Calculated properties

## SnIn2TeO8 (#65), at p = 6 GPa
MACE-MPA-0+D3(BJ) (machine-learned potential) results
remark: without LO-TO splitting
ω_max(Γ): 759 1/cm

## LaFBr2 (#194), ε_[11-20] = -0.75%, uniaxial
r2SCAN+D3(BJ) results
remark: without LO-TO splitting
ω_max(Γ): 316 1/cm

## SnC (tin carbide) (#136), ε_[001] = +0.5%, uniaxial
rev-vdW-DF2 results
calculated lowest direct bandgap: 0.853 eV

## A15 V3Pd (Pm-3n)
PBEsol results
bulk modulus K: 216 GPa

## TlBiS2 (thallium bismuth sulfide) (#166)
r2SCAN+rVV10+SOC results
formation energy from the elements: -0.44 eV per atom

## intermetallic W4Nb3 (#166)
HSE06 results
formation energy from the elements: -0.07 eV per atom

## intermetallic AuPd4 (#139)
HSEsol results
calculated energy band gap: 0.00 eV

## intermetallic Ta2WTi (#225), in the Ta2WCu lattice
HSE06 results
density of states within about 0.2 eV of the Fermi energy: 1.117 states/eV per atom
mean Fermi speed: 5.663 10⁵ m/s

## ZnAlB4 (zinc aluminum boride) (#191)
PBEsol results
density of states within about 0.2 eV of the Fermi energy: 0.136 states/eV per atom

## HgGeCl6 (#148)
PBEsol results
remark: without LO-TO splitting
ω_max(Γ): 303 1/cm

## CoZrF6 (R-3), at 3 GPa
PBEsol+SOC results
maximum site-projected spin moment: 2.671 μ_B
maximum absolute local orbital moment: 0.363 μ_B

## BiBaO2I (#107)
HSE06 results
remark: without LO-TO splitting
ω_max(Γ): 408 1/cm

## VPd3Cu2 (P4/mmm)
PBEsol results
resistivity ρ at 300 K: 17.8 uOhm cm

## TaNbTiSi6 (tantalum niobium titanium silicide) (#3)
PET-MAD-S 1.6 (machine-learned potential) results
volume per atom: 14.2 Å3/atom

## ordered In2Si0.5Ge0.5STe2 (#38), at p = 1 GPa
OFR2 results
density of states within about 0.4 eV of the Fermi energy: 0.388 states/eV per atom

## KLi2F3 (potassium lithium fluoride) (#139), in the RbLi2F3 lattice
GW (G0W0 from HSE06) results
calculated energy band gap: 11.53 eV

## NaScSe2 (R-3m)
HSE06 results
calculated energy band gap: 2.24 eV

## CdB2O4 (#66), ε_[100] = -0.8%, uniaxial
r2SCAN results
calculated energy band gap: 3.73 eV

## intermetallic RhRuAl2 (#225)
LDA results
remark: without LO-TO splitting
ω_max(Γ): 350 1/cm

## MgFePt2 (P4/mmm), +1% biaxial strain in the (001) plane
PBEsol results
remark: without LO-TO splitting
ω_max(Γ): 304 1/cm

## CrTiSiC3 (P3m1)
HISS results
maximum site-projected spin moment: 2.257 μ_B

## WCoGe (tungsten cobalt germanide) (#186)
PBEsol+DMFT results
calculated energy band gap: 0.00 eV

## intermetallic Au5Ag (#189), +2.25% [0001]/[11-20] shear strain
PET-OMAD-S (machine-learned potential) results
strain energy Es: 0.771 meV/atom
shear stress τ: 0.633 GPa

## ordered BeCdS1.5Se0.5 (#156)
evGW@r2SCAN results
calculated energy band gap: 2.55 eV